DFT results

According to PBEsol + transition-state theory with r²SCAN vibrations, the Si adatom on the WSi2(112) surface terminated by Si atoms (bulk space group C11b) (lowest-energy displacement pattern found for the top atoms in the termination's own unit cell) (remark: the same calculation in r2SCAN missed its lab check on pure metals' adatoms; this form of the face wouldn't be stable in equilibrium) has a log10 of the surface-defect hopping diffusivity in cm²/s at 300 °C, transverse to [11-1] of -7.1.